DFT-r2SCAN run on Ru7IrGe2Si6 [Pm] finished: formation energy = -0.51 eV/atom
DFT-PBEsol run on ScAlO3 [Cm], -2.4% uniaxial strain along [001] finished: lattice constant a = 12.70 Å, lattice constant b = 3.109 Å, lattice constant c = 5.772 Å, density = 3.626 g/cm³, mean distance to the nearest neighbour = 1.858 Å, shortest distance from O to its first shell of neighbours = 1.779 Å [measured: unstrained ScAlO3 (perovskite, Pnma): density = 4.28 g/cm³]
DFT-PBEsol run on MgCdAsCl [P3m1] finished: volume = 27.6 Å³/atom
HSE06@PBE run on MgCd2S3 [P3m1] finished: calculated smallest direct gap = 2.545 eV